Calculated properties

Q: What does optB88-vdW//rev-vdW-DF2 give for the reaction Ni(Cp)* + H* → Ni* + CpH* on Al-terminated NiAl(100) (remark: the same calculation in rev-vdW-DF2 missed its lab check; the saddle is only one stage's, and another may be higher; DFT didn't follow the whole path)?
A: The activation barrier from the separately adsorbed reactants is 1.26 eV.

Q: What does DFT-r2SCAN give for the (C_N + Al_Si) complex in beta-Si3N4 (most stable geometry for each charge state) (remark: the supercell may bias an open shell's anisotropy; not checked against measurements)?
A: The lowest principal value of the elastic dipole (positive if it expands the crystal) (charge +1, Fermi level at the valence band top) is -4.1 eV, the middle principal value of the elastic dipole (positive if it expands the crystal) (charge +1, Fermi level at the valence band top) is 12.1 eV and the highest principal value of the elastic dipole (positive if it expands the crystal) (charge +1, Fermi level at the valence band top) is 18.3 eV.

Q: What does DFT-r2SCAN give for one Cl atom replacing one O atom in amorphous In-Zn oxide (In:Zn atomic ratio 1:2) (O site, pre-defect bonds 1.95/2.03 Å to Zn and 2.12/2.51 Å to In, EF = EC, vs. ½Cl2 and ½O2) (remark: a learned potential made the glass; not checked against measurements; one site in one model)?
A: The formation energy (charge +1) is 0.33 eV.

Q: What does r2SCAN+rVV10 give for a shorted W(110)/w-Al0.67Sc0.33N(0001)/Al(111) stack, listed bottom/film/top (8 cation planes thick, ordered alloy with zigzag chains of the rarer cation, bcc W and fcc Al strained to fit the film, abrupt single-domain model) (remark: not checked against measurements; an electrode reconstructed; such voltages were far off in lab checks, mostly with the wrong sign)?
A: The built-in voltage (top electron barrier minus bottom, at zero displacement field) is -0.13 V.

Q: What does DFT-r2SCAN give for the bound Cl–vacancy pair, with the vacancy on the Al site, in Ta2AlC [P6_3/mmc] (Cl uptake from HCl with H2 evolution, at a site bordered by 3 Ta, counting the cost of creating the vacancy by moving one Al to its elemental phase) (remark: not checked against measurements)?
A: The solution energy (without zero-point energy) is 3.66 eV and the solution energy (with zero-point energy) is 3.67 eV.

Q: What does ωB97M-V/SMD//B3LYP-D4 give for the cleavage of the Si–O bond by aqueous H2F3⁻ in the Si(OSiH3)3-OSiH3 cluster model of SiO2 (3 extra explicit H2O, [etchant] = 1 M, associative pathway) (remark: this method missed its lab check)?
A: The gas-phase electronic part of the Gibbs energy barrier at 25 °C is -59.2 kJ/mol, the continuum solvation part of the Gibbs energy barrier at 25 °C is 31.5 kJ/mol, the zero-point part of the Gibbs energy barrier at 25 °C is 12.9 kJ/mol, the thermal enthalpy part of the Gibbs energy barrier at 25 °C is -2.7 kJ/mol and the entropic (-TΔS) part of the Gibbs energy barrier at 25 °C is 68.8 kJ/mol.

Q: What does DFT-r2SCAN give for a Zn atom (bonded to 3 O; to 4 O without the defect; 1.49 Å from the defect) at an O vacancy (charge 0; the missing O was bonded to 1 Ga and 2 Zn; nearest metals Ga at 1.5 Å, Zn at 1.5 Å, Zn at 1.8 Å, Ga at 3.1 Å and Zn at 3.2 Å) in amorphous gallium zinc oxide with an atomic Ga:Zn ratio of 1:5 (remark: such values missed their lab check; a learned potential made the glass)?
A: The quadrupole coupling C_Q of ⁶⁷Zn is 6.9 MHz and the field-gradient asymmetry η is 0.25.

Q: What does ωB97M-V//r2SCAN+rVV10 give for the reaction Zr* + F* + HCOOH(g) → Zr(HCOO)* + HF(g) at the added Zr atom (originally bonded to 6 F) on β-ZrF4(100) with one extra ZrF4 unit (cell area 1.54 nm²) (remark: not checked against measurements)?
A: The reaction energy of the ligand's uptake is -0.47 eV.

Task: estimate the DFT-r2SCAN result for an O atom (bonded to 2 Ga and 1 Zn at 1.87 to 1.94 Å) in amorphous mixed oxide of indium, gallium and zinc in the atomic proportions 2:3:1 (pristine structure from quench run 4) (remark: such values missed their lab check; a learned potential made the glass; the sign means little, as η is near 1).
Answer: quadrupole coupling C_Q of ¹⁷O 5.43 MHz and field-gradient asymmetry η 0.96

Task: estimate the DFT-HSE06 result for Zn on Hf's site near the interface of amorphous HfO2 on amorphous InGa3Zn2O8 (2.5 Å into the amorphous HfO2 from interface 2, at a site bonded to 6 O, Fermi level at the VBM of amorphous InGa3Zn2O8, against hcp Zn and hcp Hf) (remark: one site in one model; not converged with the cell's size; a hybrid's energy for a metal is a doubtful reference; not checked against measurements).
Answer: formation energy (charge -1) 10.38 eV

Task: estimate the LC-ωPBE-D3(BJ)/SMD//B3LYP-D4 result for the aqueous cleavage of the Si-O bond of SiF3-OSiH3 (a cluster model of SiO2) by HF (6 further explicit waters, etchant at 1 mol/L, associative path) (remark: this method missed its lab check).
Answer: Gibbs energy of the product complex relative to the separated reactants (25 °C) 1.5 kJ/mol

Task: estimate the DFT-HSE06 result for the (Cu_i + Ca_Hf) complex in monoclinic HfO2 (most stable geometry for each charge state) (remark: the supercell may bias an open shell's anisotropy; not checked against measurements).
Answer: transition level above the valence band top at a hydrostatic volume change of -1.5% (+1/0) 1.093 eV, transition level above the valence band top at a hydrostatic volume change of +1.5% (+1/0) 1.095 eV, transition level above the valence band top at -2% biaxial strain in the (001) plane (+1/0) 1.158 eV, transition level above the valence band top at +2% biaxial strain in the (001) plane (+1/0) 1.079 eV, transition level above the valence band top at -1% strain under uniaxial stress along [100] (+1/0) 1.097 eV and transition level above the valence band top at +1% strain under uniaxial stress along [100] (+1/0) 1.080 eV

Q: What does PBEsol ΔSCF on r2SCAN geometries give for the (Sn_C + Mg_C) complex in C [Fd-3m] (charge -2, atom: Mg with 9 C at 1.81 to 2.24 Å and 1 Sn at 2.29 Å, part of the defect) (remark: such values missed their lab check, which had only other elements; one k-point can split like atoms by about 0.3 eV; the frozen core may make Mg's shifts 10 to 20% too large)?
A: The core-level Mg 2p binding-energy shift (relative to Mg on C's site at charge -2) is 2.08 eV.

Q: What does transition-state theory on rev-vdW-DF2 with r2SCAN+rVV10's prefactor give for one Na atom adsorbed on Si(111) with each topmost Si atom capped by a single F (remark: the same calculation in r2SCAN+rVV10 missed its lab check on barriers; an idealized termination)?
A: The rate per path of hopping in the easiest direction (25 °C) is 3.3e+09 s⁻¹, the rate per path of hopping in the easiest direction (100 °C) is 1.3e+10 s⁻¹, the rate per path of hopping in the easiest direction (250 °C) is 6.6e+10 s⁻¹ and the rate per path of hopping in the easiest direction (400 °C) is 1.6e+11 s⁻¹.

Q: What does HISS give for the (C_O + As_Si) complex in α-quartz SiO2 [P3_221] (spin magnetic moments of 2 and 1 μB in charge states +3 and +2, respectively, metastable in charge state +2) (remark: it has rearranged away from the named sites; one charge is never the lowest (negative U); the same atoms are lower as another defect; the spin is unsure; the pair isn't bound at some charges; an unsure charge correction; such values missed their lab check)?
A: The emission width at 0 K (electron capture at charge +3) is 0.67 eV.

Task: estimate the ωB97M-V//ωB97X-D3(BJ) result for the gas-phase dissociation GaH2(hmds)⁺ → GaH2⁺ + hmds (hmds: bis(trimethylsilyl)amido) (remark: not checked against measurements).
Answer: dissociation energy at 0 K 3.08 eV

Task: estimate the optB86b-vdW on r2SCAN geometries result for a Ti_Mo center in Mo3Al [Pm-3n] (remark: not checked against measurements).
Answer: solution energy (against bulk Ti and bulk Mo) -0.42 eV

Task: estimate the harmonic transition-state theory on r2SCAN+rVV10//rev-vdW-DF2 result for the reaction H2* + I* → HI* + H* on Si-terminated Mo5Si3(110) (remark: the same calculation in rev-vdW-DF2 missed its lab check on barriers).
Answer: log10 of the forward rate constant in s⁻¹ (200 °C, per site at unit coverages) -4.5, log10 of the forward rate constant in s⁻¹ (300 °C, per site at unit coverages) -2.1, log10 of the forward rate constant in s⁻¹ (400 °C, per site at unit coverages) -0.3 and log10 of the backward rate constant in s⁻¹ (300 °C, per site at unit coverages) 9.1

Task: estimate the HSE06 on r2SCAN geometries result for an In atom (bonded to 5 O; to 6 O without the defect; 2.39 Å from the defect) at an O vacancy (charge +2; the missing O was bonded to 3 In; nearest metals In at 2.3 Å, In at 2.3 Å, In at 2.4 Å, Zn at 3.1 Å and In at 3.6 Å) in amorphous indium zinc oxide with an atomic In:Zn ratio of 2:1 (remark: such values missed their lab check, which had only other elements; a learned potential made the glass).
Answer: quadrupole coupling C_Q of ¹¹⁵In 273 MHz

Task: estimate the r2SCAN+rVV10 result for dicobalt hexacarbonyl tert-butylacetylene adsorbed on bare In0.5Ga0.5As(110) (intact molecule, surface coverage 0.51 nm^-2) (remark: the alloy is an ordered stand-in).
Answer: net Bader charge on the adsorbate -0.08 e and vacuum level shift on adsorption -0.65 eV

Task: estimate the r2SCAN+rVV10 result for the reaction Co(C5H5)(CO)* → Co(C5H5)* + CO* (further dissociation; following CoCp(CO)2 → Co(C5H5)(CO)* + CO*; the grafted Co is bonded to four Co of the surface) on bare Co(0001) facet (surface supercell of 0.84 nm²).
Answer: zero-point correction to the activation barrier -0.02 eV and zero-point correction to the reaction energy -0.03 eV

Q: What does ωB97M-V//ωB97X-D3(BJ) give for the gas-phase dissociative ionization e⁻ + Ga(NMe2)3 → Ga(NMe2)2 + NMe2⁺ (rearranged) + 2 e⁻ (remark: not checked against measurements)?
A: The thermochemical threshold energy at 0 K is 8.93 eV.

Task: estimate the LAK on r2SCAN geometries result for an O atom (bonded to 2 Ga and 1 Zn; 3.42 Å from the defect) at an O vacancy holding one H (charge +1; as H on metal; the missing O was bonded to 2 Ga and 1 Zn; nearest metals Ga at 1.5 Å, Ga at 2.1 Å, Zn at 2.3 Å, Ga at 3.3 Å and Ga at 3.4 Å) in amorphous Ga-Zn oxide (Ga:Zn = 1:1) (remark: such values missed their lab check; a learned potential made the glass).
Answer: quadrupole coupling C_Q of ¹⁷O 4.83 MHz

Q: What does a collision-limit estimate on CCSD(T)//PBE0-D3(BJ) give for the gas-phase reaction TaCl5(NCMe) → TaCl5 + MeCN (NCMe: acetonitrile) (remark: not checked against measurements)?
A: The log10 of an upper bound on the high-pressure rate constant in s⁻¹ (200 °C) is 8.7, the log10 of an upper bound on the high-pressure rate constant in s⁻¹ (300 °C) is 10.3 and the log10 of an upper bound on the high-pressure rate constant in s⁻¹ (400 °C) is 11.3.